Computed values

As2STe2 [R-3m] / r²SCAN+rVV10 / ρ 5.66 g/cm^3 / formation energy with respect to competing phases 31 meV per atom / cohesive energy 2.88 eV per atom
Li4Nb2Ni3O16Sn3 [Cm] / r²SCAN+U / ρ 5.38 g/cm^3 / formation energy with respect to competing phases 40 meV per atom
Ga2Mn5Si [I4/mmm] / DFT (r2SCAN) / ρ 7.17 g/cm^3 / formation energy with respect to competing phases 48 meV per atom / cohesive energy 3.53 eV per atom / Fermi-level density of states 0.44 per eV per atom
CuMnCl3 [C2/c] / r²SCAN+U / ρ 3.48 g/cm^3 / formation energy with respect to competing phases 17 meV per atom
GaPS2Se2 [P222] / optB86b-vdW / ρ 3.37 g/cm^3 / formation energy with respect to competing phases 60 meV per atom
Cu2EuO4 [I41/a] / DFT (r2SCAN) / ρ 7.20 g/cm^3 / formation energy with respect to competing phases -67 meV per atom / cohesive energy 4.69 eV per atom / Fermi-level density of states 0.50 per eV per atom
Sb4S5Cl2 [Pnma] / r²SCAN+rVV10 / ρ 4.19 g/cm^3 / formation energy with respect to competing phases 0 meV per atom / cohesive energy 3.17 eV per atom
Pd5Sr [P6/mmm] / DFT (r2SCAN) / ρ 9.24 g/cm^3 / formation energy with respect to competing phases -12 meV per atom / cohesive energy 4.10 eV per atom / Fermi-level density of states 0.87 per eV per atom; vs experimental value: density 9.266 g/cm³ (Cu5Ca type)
CoRh2 [Cm] / DFT (r2SCAN) / ρ 11.24 g/cm^3 / formation energy with respect to competing phases 40 meV per atom / cohesive energy 5.18 eV per atom / Fermi-level density of states 1.05 per eV per atom
ordered Ga0.5Al0.5N [Pmc21] / DFT (r2SCAN) / ρ 4.76 g/cm^3 / cohesive energy 5.14 eV per atom
B2GaLi3O6 [P-1] / DFT (r2SCAN) / ρ 2.97 g/cm^3 / formation energy with respect to competing phases 14 meV per atom / cohesive energy 5.52 eV per atom
La2Rh2Sn [P4/mbm] / DFT (r2SCAN) / ρ 8.60 g/cm^3 / cohesive energy 5.24 eV per atom / Fermi-level density of states 0.561 per eV per atom
Sr(OH)F [P21/m] / DFT (r2SCAN) / ρ 3.76 g/cm^3 / formation energy with respect to competing phases 14 meV per atom / cohesive energy 4.77 eV per atom
CoDy3O6 [Cmc21] / r²SCAN+U / ρ 8.09 g/cm^3 / formation energy with respect to competing phases 25 meV per atom
AlW2 [P42/mnm] / DFT (r2SCAN) / ρ 14.41 g/cm^3 / formation energy with respect to competing phases 50 meV per atom / cohesive energy 6.56 eV per atom / Fermi-level density of states 0.46 per eV per atom
antifluorite Rb2Te [Fm-3m] / r²SCAN+rVV10 / ρ 3.26 g/cm^3 / formation energy with respect to competing phases 8 meV per atom / cohesive energy 2.58 eV per atom; vs experimental value: Rb2Te (phase not stated): density 3.62 g/cm³ (pycnometric)
NaSe2Ti [R-3m] / DFT (r2SCAN) / ρ 4.48 g/cm^3 / formation energy with respect to competing phases -34 meV per atom / cohesive energy 4.10 eV per atom / Fermi-level density of states 0.29 per eV per atom
KAlH4 [P4/mmm] / DFT (r2SCAN) / ρ 1.64 g/cm^3 / formation energy with respect to competing phases 37 meV per atom / cohesive energy 2.53 eV per atom; vs experimental value: KAlH4 (Pnma): density 1.24 g/cm³
CdPd15Th4 [P4/mmm] / DFT (r2SCAN) / ρ 12.19 g/cm^3 / formation energy with respect to competing phases 1 meV per atom / cohesive energy 5.16 eV per atom / Fermi-level density of states 0.16 per eV per atom
BFe2GaO5 [Pbam] / r²SCAN+U / ρ 5.10 g/cm^3 / formation energy with respect to competing phases -11 meV per atom
LiBeAs [P4/nmm] / DFT (r2SCAN) / ρ 3.49 g/cm^3 / formation energy with respect to competing phases -113 meV per atom / cohesive energy 3.33 eV per atom; vs experimental value: density 3.41 g/cm³ (ZrSiS type, single crystal)
Mo3NiB3 [Cmcm] / DFT (r2SCAN) / ρ 8.78 g/cm^3 / formation energy with respect to competing phases -3 meV per atom / cohesive energy 6.24 eV per atom / Fermi-level density of states 0.35 per eV per atom
LiN3V2 [Cmcm] / DFT (r2SCAN) / ρ 4.12 g/cm^3 / formation energy with respect to competing phases 9 meV per atom / cohesive energy 5.35 eV per atom / Fermi-level density of states 0.39 per eV per atom
BaF6Si [R-3m] / DFT (r2SCAN) / ρ 4.44 g/cm^3 / formation energy with respect to competing phases -159 meV per atom / cohesive energy 5.34 eV per atom; vs experimental value: density 4.29 g/cm³ (294 K)
Ta3NbV4O20 [Pm] / DFT (r2SCAN) / ρ 4.18 g/cm^3 / formation energy with respect to competing phases 0 meV per atom / cohesive energy 6.58 eV per atom
BaSrCa2Si2O8 [P-3] / DFT (r2SCAN) / ρ 3.90 g/cm^3 / formation energy with respect to competing phases 79 meV per atom / cohesive energy 6.09 eV per atom
Al5Co [I4/mcm] / DFT (r2SCAN) / ρ 3.51 g/cm^3 / formation energy with respect to competing phases 30 meV per atom / cohesive energy 4.01 eV per atom / Fermi-level density of states 0.25 per eV per atom
Co2Dy4Mg3 [P2/m] / DFT (r2SCAN) / ρ 6.51 g/cm^3 / formation energy with respect to competing phases 0 meV per atom / Fermi-level density of states 0.66 per eV per atom
AlAs2Ni7 [I4/mmm] / DFT (r2SCAN) / ρ 7.95 g/cm^3 / formation energy with respect to competing phases 24 meV per atom / cohesive energy 4.50 eV per atom / Fermi-level density of states 0.34 per eV per atom
Sr2SF2 [P-3m1] / DFT (r2SCAN) / ρ 3.94 g/cm^3 / formation energy with respect to competing phases 27 meV per atom / cohesive energy 5.16 eV per atom
AlGeNi6 [Fm-3m] / DFT (r2SCAN) / ρ 8.53 g/cm^3 / formation energy with respect to competing phases 9 meV per atom / cohesive energy 4.75 eV per atom / Fermi-level density of states 0.65 per eV per atom
Be3Mo [R-3m] / DFT (r2SCAN) / ρ 5.31 g/cm^3 / formation energy with respect to competing phases 11 meV per atom / cohesive energy 4.51 eV per atom / Fermi-level density of states 0.19 per eV per atom